Computed values

monoclinic BaTiV2O8 (No. 12) | HSE06 | calculated direct band gap: 3.924 eV